Computed values

the Na3MoN3 (11-1) surface (space group Cc) was studied in r²SCAN, where its surface formation energy equals 0.82 J/m2.
the YAl7N8 (010) surface (space group Cm) was studied in r²SCAN, where its surface formation energy equals 2.09 J/m2.
Within r²SCAN, the orthorhombic ZnSnN2 (320) surface (space group Pna2_1) (remark: may be polar) is found to have a surface formation energy of 1.69 J/m2.
Within r2SCAN+rVV10, the Hg8In (20-1) surface (space group C2/m) is found to have a surface formation energy of 0.47 J/m2.